Computed values

compound; space group; method; formation energy referenced to the I-4m2 phases of Ga2Al3As3Sb2 and In2Al3As3Sb2 [meV/atom]; directionally averaged hole effective mass (harmonic mean) [m0]
InGaAl3As3Sb2; C222; GGA-PBEsol; -0.171; 0.133